bare Ru(0001), reaction HfCp(NMe2)3 → Hf(C5H5)(NMe2)2* + NMe2* (HfCp(NMe2)3 = (cyclopentadienyl)tris(dimethylamido)hafnium) at a full inhibitor layer of ethanethiol (bound by EtSH → C2H5S* + ½ H2; 6.3 per nm²), less one molecule per cell,, 1.57 nm² cell, gas at 10 Pa | transition-state theory on optB88-vdW//r²SCAN+rVV10 (remark: not checked against measurements; from a constrained structure, not a true saddle; with estimated vibrations) | log10 of the rate constant of the reaction from the adsorbed state in s⁻¹ (250 °C) -34.7
amorphous HfO2 with 6.7 OH per nm², reaction [C5H13O2Si]* + Ru(EtCp)2 → EtCp* + [C5H13O2Si]Ru(EtCp)* (Ru(EtCp)2 = bis(ethylcyclopentadienyl)ruthenium) at a full inhibitor layer of trimethoxy(propyl)silane (bound by Si(nPr)(OMe)3 + H* → SiC5H13O2* + CH4O; 2.5 per nm²), 1.19 nm² cell, gas at 10 Pa | transition-state theory on rev-vdW-DF2//r²SCAN+rVV10 (remark: not checked against measurements; from a constrained structure, not a true saddle; one patch of a glass that a learned potential made; with estimated vibrations) | log10 of the rate constant of the reaction from the adsorbed state in s⁻¹ (250 °C) -36.6
methylated amorphous SiO2 (a model of SiOCH), with 2.8 Si-CH3 and 1.4 OH per nm², reaction HCOOH → CH2O2(CH3)* (in which the surface's Si-C bond parts, with what it took from the surface in brackets), 1.45 nm² cell, gas at 10 Pa | transition-state theory on rev-vdW-DF2//r²SCAN+rVV10 (remark: this method missed its lab check on sticking probabilities; one patch of a glass that a learned potential made; the slab may have a lower form; with estimated vibrations) | log10 of the rate constant of the reaction from the adsorbed state in s⁻¹ (250 °C) -18.3
pristine W(110), reaction [C2H3O2]* + MoCl5 → Cl* + [C2H3O2]MoCl4* at a full inhibitor layer of acetic acid (bound by AcOH → C2H3O2* + ½ H2; 7.4 per nm²), less one molecule per cell,, 1.48 nm² cell, gas at 10 Pa | transition-state theory on optB88-vdW//r²SCAN+rVV10 (remark: not checked against measurements; an upper limit; each molecule is taken to wait as the bound ion; from a constrained structure, not a true saddle; the adsorbed precursor is ionized, so this holds only at about one per cell; the true top may be higher; with estimated vibrations) | log10 of the rate constant of the reaction from the adsorbed state in s⁻¹ (400 °C) -12.1
pristine Cu(111), reaction [C4H9S]* + RuCp2 → C5H5* + [C4H9S]Ru(C5H5) (RuCp2 = bis(cyclopentadienyl)ruthenium) at a full inhibitor layer of butanethiol (bound by BuSH → C4H9S* + ½ H2; 6.1 per nm²), 1.48 nm² cell, gas at 10 Pa | transition-state theory on rev-vdW-DF2//r²SCAN+rVV10 (remark: not checked against measurements; a surface atom is drawn up, over an unknown barrier; an inhibitor lifts off the surface, over an unknown barrier; from a constrained structure, not a true saddle; its electronic state is in doubt; with estimated vibrations) | log10 of the rate constant of the reaction from the adsorbed state in s⁻¹ (250 °C) -36.9
amorphous Al₂O₃ film surface with an areal OH density of 7.2/nm², reaction Mo(CO)6 → Mo(CO)5* + CO at a full inhibitor layer of butanoic acid (bound by nPrCOOH + OH* → C4H7O2* + H2O; 4.5 per nm²), less one molecule per cell,, 1.11 nm² cell, gas at 10 Pa | transition-state theory on optB88-vdW//r²SCAN+rVV10 (remark: not checked against measurements; an unconfirmed saddle; one patch of a glass that a learned potential made; the reference layer relaxed to a lower form; the slab has a lower form; with estimated vibrations) | log10 of the rate constant of the reaction from the adsorbed state in s⁻¹ (250 °C) -8.6
amorphous Si3N4 with 4.3 NH2 and 4.3 NH per nm², reaction HfI4 → HfI3* + I*, 1.16 nm² cell, gas at 10 Pa | transition-state theory on optB88-vdW//r²SCAN+rVV10 (remark: r2SCAN+rVV10 missed its lab check on sticking probabilities; includes a surface proton's move; its edge-sharing tetrahedra may be unusually reactive; one patch of a glass that a learned potential made; the saddle may be that of another motion; the slab has a lower form; with estimated vibrations) | log10 of the rate constant of the reaction from the adsorbed state in s⁻¹ (250 °C) -4.1
pristine Mo(110), reaction Mo-[C3H7Si]* + MoO2Cl2 → Mo-MoOCl2(O[C3H7Si])* at a full inhibitor layer of trichloro(propyl)silane (bound by Si(nPr)Cl3 → SiC3H7* + 3 Cl*; 2.0 per nm²), 1.54 nm² cell, gas at 10 Pa | transition-state theory on optB88-vdW//r²SCAN+rVV10 (remark: not checked against measurements; from a constrained structure, not a true saddle; the top may be a constrained point on the way into the layer; with estimated vibrations) | log10 of the rate constant of the reaction from the adsorbed state in s⁻¹ (400 °C) 10.7
a-WO₃ surface (4.1 OH nm⁻²) representing the native oxide of tungsten, reaction O-[C3H9Si]* + Hf(NMe2)4 → O-Hf(NMe2)3* + [C3H9Si]NMe2 (Hf(NMe2)4 = tetrakis(dimethylamido)hafnium) at a full inhibitor layer of (dimethylamino)trimethylsilane (bound by SiMe3(NMe2) + H* → SiC3H9* + C2H7N; 2.7 per nm²), less one molecule per cell,, 1.46 nm² cell, gas at 10 Pa | transition-state theory on optB88-vdW//r²SCAN+rVV10 (remark: not checked against measurements; from a constrained structure, not a true saddle; one patch of a glass that a learned potential made; the constraint may raise the top; with estimated vibrations) | log10 of the rate constant of the reaction from the adsorbed state in s⁻¹ (250 °C) -15.5
clean TiN(100) surface, reaction Ru(EtCp)(dmpd) → Ru(EtCp)* + dmpd* (Ru(EtCp)(dmpd) = (2,4-dimethylpentadienyl)(ethylcyclopentadienyl)ruthenium) at a full inhibitor layer of ethanol (bound by EtOH → C2H5O* + ½ H2; 6.7 per nm²), less one molecule per cell,, 1.78 nm² cell, gas at 10 Pa | transition-state theory on rev-vdW-DF2//r²SCAN+rVV10 (remark: not checked against measurements; from a constrained structure, not a true saddle; with estimated vibrations) | log10 of the rate constant of the reaction from the adsorbed state in s⁻¹ (250 °C) -49.6
amorphous Ta₂O₅ film surface with an areal OH density of 4.7/nm², reaction [C4H9S]* + Ru(EtCp)2 → EtCp* + [C4H9S]Ru(EtCp) (Ru(EtCp)2 = bis(ethylcyclopentadienyl)ruthenium) at a full inhibitor layer of butanethiol (bound by BuSH + OH* → C4H9S* + H2O; 3.1 per nm²), less one molecule per cell,, 1.27 nm² cell, gas at 10 Pa | transition-state theory on HSE06-D3(BJ)//r²SCAN+rVV10 (remark: not checked against measurements; from a constrained structure, not a true saddle; one patch of a glass that a learned potential made; the products lie above the transition state; the slab has a lower form; with estimated vibrations) | log10 of the rate constant of the reaction from the adsorbed state in s⁻¹ (250 °C) -12.3